With the study of a defect in HSE06 (with r2SCAN+rVV10's lattice and size correction), we obtain for a vacant selenium site (Va_Se) in orthorhombic BiSbSe3 a HSE06 energy separation between the deepest anion vacancy level and the nearer band edge of 0.29 eV and a depth of the defect donor level from the conduction band edge (HSE06 hybrid functional) of 0.29 eV.

With r2SCAN meta-GGA, we obtain for MgGaH5 (space group Pnma) a G of 14 GPa and a Young's modulus E of 33 GPa.